a mean-field microkinetic model on optB88-vdW//rev-vdW-DF2 (worse than guessing on published processes) run on AB-type Ni-on-Ni(111) thermal ALD (A = Ni(acac)2, B = N2O), doses: 10 Pa for 2 s then 100 Pa for 10 s, with 5 s purges, acac: acetylacetonate (remark: this model missed its lab check; the model has no sink for the precursor's carbon, so any that stays limits growth; self-limited growth, with solid C favoured) finished: net Ni growth per cycle (200 °C) = 0.40 atoms/nm²